Calculated properties

Within r²SCAN ΔSCF on r²SCAN+rVV10 geometries, a surface Hf atom (bonded to 6 O, and to O of the adsorbate; 1.1 Å below the adsorbate-free surface's top heavy atom) beside intact adsorbed MoO2Cl2 on hydroxylated (001) surface of monoclinic HfO<sub>2</sub> with 7.6 bridging OH groups per nm² (coverage 0.95 per nm²) (remark: its lab check passed, but had no case like this; less sure for a transition metal in a compound) is found to have a core-level Hf 4f7/2 binding-energy shift (relative to the substrate's own line) of 0.38 eV, an initial-state part of the Hf 4f7/2 shift (relative to the substrate's own line) of 0.27 eV and a final-state (screening) part of the Hf 4f7/2 shift (relative to the substrate's own line) of 0.11 eV.